First-principles data

r2SCAN+rVV10 run on CuV2Te4 [Fd-3m], (311) surface finished: E_surf = 0.62 J/m^2
r²SCAN run on SrSc2Pt3 [Pnma], (301) surface finished: E_surf = 1.05 J/m^2
HSE06 with spin-orbit coupling where it matters, at 300 K run on Mg2O4Si [Pbam, #55] finished: HSE06 electron DOS mass = 0.40 mₑ
r²SCAN run on Hf3N2Zn [P6_3/mmc, #194], B interstitial finished: binding energy of a single interstitial B atom = 1.46 eV, change in cell volume induced by one extra boron atom = -3.3 Å3, change in total magnetic moment of the cell on adding one B atom = 0.00 μB
r²SCAN run on (2 3 1) AlNi4 surface [I4/m, #87] finished: E_surf = 2.28 J/m^2
the study of a defect (r2SCAN+rVV10, against HSE06's band edges) run on Be4CdTe5 [I-4m2, #119], Li substitutional on Be finished: defect formation energy at mid-gap under the most favorable growth conditions = -0.28 eV
r2SCANh run on Ag16O32Si7TiZn8 [P1, #1] finished: magnetic moment = 0.00 μB per atom
HSE run on Hg3S2Se [Cc, #9] finished: theoretical electronic band gap = 0.17 eV
r²SCAN run on BaMg2O3 [Immm, #71] finished: crystallographic density Dx = 4.90 g/cc, cohesion energy = 5.19 eV per atom
HSE run on Bi8Ni8Pr7Ti [F-43m, #216] (remark: with spin-orbit coupling) finished: energy above the convex hull of competing phases = 71 meV atom⁻¹
r²SCAN run on GeO6Ti2 [P-31m, #162], neutral vacant O site, O-rich growth conditions finished: E_f = 4.21 eV
r2SCAN+rVV10 run on S3Sc6Se2 [C2/m, #12] finished: heat of formation = -1.83 eV per atom
r²SCAN run on (-1 1 3) Ca4N4Ti surface [P-1, #2] finished: E_surf = 1.10 J/m^2
r2SCAN+rVV10 run on BaSb2Sn [P2_1/m, #11] finished: bulk modulus = 36 GPa
r2SCAN+rVV10 run on CaHf15O31 [P1, #1] finished: Wulff shape flatness = 1.06, area fraction of the dominant facet family in the Wulff shape = 24 %
r²SCAN run on (2-1-12) O6SiSrTe surface [P312, #149] finished: IP = 6.54 eV
evGW0 from r2SCAN run on Mg2InTaO6 [R3] finished: minimum direct band gap (evGW0) = 5.91 eV
HSE06, as a correction to r2SCAN run on (0 1 0) MoN3Y surface [C2/c, #15], atoms: as cut finished: ionisation energy calculated with HSE06 = 5.99 eV, HSE06 electron affinity = 2.98 eV
GGA-PBEsol run on Zr2AlN [P63/mmc], (20-21) surface finished: E_surf = 1.86 J/m^2
r2SCANh run on Al16SSe7Si8 [I-4, #82] finished: theoretical electronic band gap = 1.88 eV
r²SCAN run on CuHoO8W2 [P2/c, #13], neutral vacant O site (remark: 4f moments left out) finished: total magnetic moment difference (cell with one vacancy minus perfect cell) = 0.00 μB
r2SCAN+rVV10 run on PtSi3P2 [P1] finished: heat of formation = -0.46 eV per atom
r²SCAN run on (1 0 -1) O5ScTi2 surface [C2/c, #15] finished: work function = 4.11 eV
HSE run on Ga2S4Zn [P-42m, #111] finished: theoretical electronic band gap = 3.24 eV